Calculated properties

Ba3Ga2Al4 (C2/m); r2SCAN meta-GGA; unscreened intraband plasma energy 2.80 eV; lowest principal unscreened plasma frequency 1.95 eV; lowest plasmon energy ħω_pl 10.53 eV; α_s (opaque sample) 51 %; luminous transmittance of a 10 nm thick film 28 %; bandwidth of hyperbolic dispersion 0.00 eV
Pd3BiSe (Imma); r2SCAN meta-GGA; unscreened intraband plasma energy 4.19 eV; lowest principal unscreened plasma frequency 3.60 eV; lowest plasmon energy ħω_pl 14.10 eV; plasmonic quality factor −ε_1/ε_2 at 633 nm 0.39; α_s (opaque sample) 38 %; luminous transmittance of a 10 nm thick film 30 %
LuFe6Ge6 (P6/mmm); r2SCAN meta-GGA; unscreened intraband plasma energy 2.33 eV; lowest principal unscreened plasma frequency 2.23 eV; lowest plasmon energy ħω_pl 18.73 eV; α_s (opaque sample) 46 %; luminous transmittance of a 10 nm thick film 22 %; bandwidth of hyperbolic dispersion 0.00 eV
Sc6BiAs3P2 (C2/m); r2SCAN meta-GGA; unscreened intraband plasma energy 2.48 eV; lowest principal unscreened plasma frequency 2.39 eV; lowest plasmon energy ħω_pl 16.97 eV; α_s (opaque sample) 58 %; luminous transmittance of a 10 nm thick film 31 %; bandwidth of hyperbolic dispersion 0.00 eV
Y3Hf3Rh9Si2 (P-62m); r2SCAN meta-GGA; unscreened intraband plasma energy 3.21 eV; lowest principal unscreened plasma frequency 1.62 eV; lowest plasmon energy ħω_pl 12.80 eV; plasmonic quality factor −ε_1/ε_2 at 633 nm 0.19; α_s (opaque sample) 44 %; luminous transmittance of a 10 nm thick film 33 %
Y6SnSe3S2 (C2/m); r2SCAN meta-GGA; unscreened intraband plasma energy 3.02 eV; lowest principal unscreened plasma frequency 2.50 eV; lowest plasmon energy ħω_pl 16.60 eV; plasmonic quality factor −ε_1/ε_2 at 633 nm 0.08; α_s (opaque sample) 50 %; luminous transmittance of a 10 nm thick film 56 %
Pt3Cu2 (P-3m1); r2SCAN meta-GGA; unscreened intraband plasma energy 7.28 eV; lowest principal unscreened plasma frequency 5.37 eV; plasmonic quality factor −ε_1/ε_2 at 633 nm 0.79; α_s (opaque sample) 26 %; luminous transmittance of a 10 nm thick film 25 %; bandwidth of hyperbolic dispersion 0.00 eV
FeCoP2 (P21/m); r2SCAN meta-GGA; unscreened intraband plasma energy 3.15 eV; lowest principal unscreened plasma frequency 2.45 eV; lowest plasmon energy ħω_pl 22.59 eV; α_s (opaque sample) 53 %; luminous transmittance of a 10 nm thick film 24 %; bandwidth of hyperbolic dispersion 0.00 eV
WMnRh2 (P4/mmm); r2SCAN meta-GGA; unscreened intraband plasma energy 5.21 eV; lowest principal unscreened plasma frequency 4.85 eV; lowest plasmon energy ħω_pl 10.09 eV; α_s (opaque sample) 37 %; luminous transmittance of a 10 nm thick film 10 %; bandwidth of hyperbolic dispersion 0.00 eV
SrAu6In2Al2 (C2/m); r2SCAN meta-GGA; unscreened intraband plasma energy 5.39 eV; lowest principal unscreened plasma frequency 4.41 eV; lowest plasmon energy ħω_pl 11.19 eV; plasmonic quality factor −ε_1/ε_2 at 633 nm 0.77; α_s (opaque sample) 27 %; luminous transmittance of a 10 nm thick film 23 %
SrPdGaGe2 (I-4m2); r2SCAN meta-GGA; unscreened intraband plasma energy 4.24 eV; lowest principal unscreened plasma frequency 3.60 eV; lowest plasmon energy ħω_pl 14.05 eV; α_s (opaque sample) 44 %; luminous transmittance of a 10 nm thick film 23 %; bandwidth of hyperbolic dispersion 0.00 eV
Pd3Au4Al4 (Immm); r2SCAN meta-GGA; unscreened intraband plasma energy 5.23 eV; lowest principal unscreened plasma frequency 5.09 eV; plasmonic quality factor −ε_1/ε_2 at 633 nm 0.14; α_s (opaque sample) 37 %; luminous transmittance of a 10 nm thick film 23 %; bandwidth of hyperbolic dispersion 0.00 eV
Ca2Mg2Zn15 (R-3m); r2SCAN meta-GGA; unscreened intraband plasma energy 5.24 eV; lowest principal unscreened plasma frequency 5.04 eV; lowest plasmon energy ħω_pl 11.88 eV; plasmonic quality factor −ε_1/ε_2 at 633 nm 0.48; α_s (opaque sample) 26 %; luminous transmittance of a 10 nm thick film 13 %
Ta8Nb2Al (P-1); r2SCAN meta-GGA; unscreened intraband plasma energy 4.03 eV; lowest principal unscreened plasma frequency 3.61 eV; lowest plasmon energy ħω_pl 21.09 eV; plasmonic quality factor −ε_1/ε_2 at 633 nm 0.39; α_s (opaque sample) 34 %; luminous transmittance of a 10 nm thick film 27 %
Nb6Ru5Pt (C2/m); r2SCAN meta-GGA; unscreened intraband plasma energy 3.72 eV; lowest principal unscreened plasma frequency 3.10 eV; lowest plasmon energy ħω_pl 11.85 eV; α_s (opaque sample) 37 %; luminous transmittance of a 10 nm thick film 11 %; bandwidth of hyperbolic dispersion 0.00 eV
Rh2Bi3 (P63/mmc); r2SCAN meta-GGA; unscreened intraband plasma energy 4.58 eV; lowest principal unscreened plasma frequency 4.19 eV; lowest plasmon energy ħω_pl 15.71 eV; plasmonic quality factor −ε_1/ε_2 at 633 nm 0.68; α_s (opaque sample) 35 %; luminous transmittance of a 10 nm thick film 27 %
Ti4CuC2 (Cmcm); r2SCAN meta-GGA; unscreened intraband plasma energy 2.79 eV; lowest principal unscreened plasma frequency 1.93 eV; lowest plasmon energy ħω_pl 16.40 eV; α_s (opaque sample) 48 %; luminous transmittance of a 10 nm thick film 32 %; bandwidth of hyperbolic dispersion 0.00 eV
La2YGa4 (Immm); r2SCAN meta-GGA; unscreened intraband plasma energy 2.71 eV; lowest principal unscreened plasma frequency 1.67 eV; lowest plasmon energy ħω_pl 12.90 eV; α_s (opaque sample) 49 %; luminous transmittance of a 10 nm thick film 25 %; bandwidth of hyperbolic dispersion 0.00 eV
SrYPt4 (F-43m); r2SCAN meta-GGA; unscreened intraband plasma energy 4.65 eV; lowest plasmon energy ħω_pl 12.17 eV; α_s (opaque sample) 40 %; luminous transmittance of a 10 nm thick film 23 %; ⟨ε_2^inter⟩ (800–2500 nm) 34
Ag5SnSe5 (C2/m); r2SCAN meta-GGA; unscreened intraband plasma energy 3.39 eV; lowest principal unscreened plasma frequency 2.28 eV; lowest plasmon energy ħω_pl 15.22 eV; α_s (opaque sample) 60 %; luminous transmittance of a 10 nm thick film 50 %; bandwidth of hyperbolic dispersion 0.00 eV
CaSc(BO3)2 (R-3); r2SCAN meta-GGA; unscreened intraband plasma energy 1.18 eV; lowest principal unscreened plasma frequency 0.49 eV; α_s (opaque sample) 89 %; luminous transmittance of a 10 nm thick film 91 %; bandwidth of hyperbolic dispersion 0.00 eV; ⟨ε_2^inter⟩ (800–2500 nm) 2.9
Sr3RhZn (Pmmn); r2SCAN meta-GGA; unscreened intraband plasma energy 3.12 eV; lowest principal unscreened plasma frequency 2.44 eV; lowest plasmon energy ħω_pl 6.05 eV; plasmonic quality factor −ε_1/ε_2 at 633 nm 0.11; α_s (opaque sample) 45 %; luminous transmittance of a 10 nm thick film 33 %
Cu5ZnAl2 (I4/mmm); r2SCAN meta-GGA; unscreened intraband plasma energy 8.26 eV; lowest principal unscreened plasma frequency 8.19 eV; lowest plasmon energy ħω_pl 15.45 eV; plasmonic quality factor −ε_1/ε_2 at 633 nm 1.1; α_s (opaque sample) 26 %; luminous transmittance of a 10 nm thick film 37 %
Sc5Ni9Si7 (P-6); r2SCAN meta-GGA; unscreened intraband plasma energy 1.35 eV; lowest principal unscreened plasma frequency 1.21 eV; lowest plasmon energy ħω_pl 17.94 eV; α_s (opaque sample) 45 %; luminous transmittance of a 10 nm thick film 25 %; bandwidth of hyperbolic dispersion 0.00 eV
Mg2Ag4Zn3 (C2/m); r2SCAN meta-GGA; unscreened intraband plasma energy 7.88 eV; lowest principal unscreened plasma frequency 7.10 eV; lowest plasmon energy ħω_pl 8.57 eV; plasmonic quality factor −ε_1/ε_2 at 633 nm 1.0; α_s (opaque sample) 21 %; luminous transmittance of a 10 nm thick film 30 %
Mg5Ag6Ge (Immm); r2SCAN meta-GGA; unscreened intraband plasma energy 6.11 eV; lowest principal unscreened plasma frequency 5.72 eV; lowest plasmon energy ħω_pl 9.07 eV; plasmonic quality factor −ε_1/ε_2 at 633 nm 0.94; α_s (opaque sample) 24 %; luminous transmittance of a 10 nm thick film 22 %
BaRhZn3 (Imma); r2SCAN meta-GGA; unscreened intraband plasma energy 3.29 eV; lowest principal unscreened plasma frequency 2.81 eV; lowest plasmon energy ħω_pl 11.35 eV; α_s (opaque sample) 53 %; luminous transmittance of a 10 nm thick film 36 %; bandwidth of hyperbolic dispersion 0.00 eV
CaZrAs2 (R-3m); r2SCAN meta-GGA; unscreened intraband plasma energy 2.13 eV; lowest principal unscreened plasma frequency 1.83 eV; lowest plasmon energy ħω_pl 16.63 eV; α_s (opaque sample) 58 %; luminous transmittance of a 10 nm thick film 46 %; bandwidth of hyperbolic dispersion 0.00 eV
Sc2ZrRh4Zn (R-3m); r2SCAN meta-GGA; unscreened intraband plasma energy 3.50 eV; lowest principal unscreened plasma frequency 3.42 eV; lowest plasmon energy ħω_pl 12.40 eV; plasmonic quality factor −ε_1/ε_2 at 633 nm 0.11; α_s (opaque sample) 44 %; luminous transmittance of a 10 nm thick film 38 %
YCuZnIn (F-43m); r2SCAN meta-GGA; unscreened intraband plasma energy 5.82 eV; lowest plasmon energy ħω_pl 13.14 eV; interband absorption onset energy 0.39 eV; α_s (opaque sample) 42 %; luminous transmittance of a 10 nm thick film 17 %; ⟨ε_2^inter⟩ (800–2500 nm) 7.8
Zr4O (Cmce); r2SCAN meta-GGA; unscreened intraband plasma energy 3.07 eV; lowest principal unscreened plasma frequency 2.54 eV; lowest plasmon energy ħω_pl 15.24 eV; α_s (opaque sample) 43 %; luminous transmittance of a 10 nm thick film 20 %; bandwidth of hyperbolic dispersion 0.00 eV
YZr5 (Cm); r2SCAN meta-GGA; unscreened intraband plasma energy 3.03 eV; lowest principal unscreened plasma frequency 2.76 eV; lowest plasmon energy ħω_pl 9.33 eV; plasmonic quality factor −ε_1/ε_2 at 633 nm 0.11; α_s (opaque sample) 38 %; luminous transmittance of a 10 nm thick film 17 %